First-principles data

compound; space group; case; method; result
B2 Mo0.5W0.5; Pm-3m; -; r2SCAN; "density of states within about 0.2 eV of the Fermi level 0.468 states/eV per atom; mean Fermi velocity 6.597 10⁵ m/s"
Sn3Se2Te4; P-6m2; on the lattice of Mo3Se2Te4; vdW-DF2; density of states within about 0.2 eV of the Fermi level 0.661 states/eV per atom
ordered ScW0.5Mo0.5; P4mm; -; BEEF-vdW; "density of states within about 0.2 eV of the Fermi level 0.809 states/eV per atom; mean Fermi velocity 3.157 10⁵ m/s"
RuB; P-6m2; -; AM05; "density of states within about 0.2 eV of the Fermi level 0.282 states/eV per atom; mean Fermi velocity 6.508 10⁵ m/s"
TaTiSTe3; P3m1; -; HSE06+D3(BJ); density of states within about 0.2 eV of the Fermi level 0.483 states/eV per atom
NiKCl3; Pm-3m; with the lattice vectors of KHgCl3; PBEsol; "density of states within about 0.2 eV of the Fermi level 0.445 states/eV per atom; spin polarisation near the Fermi level -39.94 %; shear modulus (Hill average) 4.84 GPa; Young's modulus (Hill average) 11.30 GPa; elastic constant C11 6.68 GPa; elastic constant C12 5.16 GPa"
CdMnZr2; P4/mmm; under 7.5 GPa pressure; AM05; "density of states within about 0.2 eV of the Fermi level 0.843 states/eV per atom; mean Fermi velocity 3.193 10⁵ m/s"
RuMoN2; R-3m; on the lattice of TiMoN2; LDA; "density of states within about 0.2 eV of the Fermi level 0.961 states/eV per atom; mean Fermi velocity 3.201 10⁵ m/s"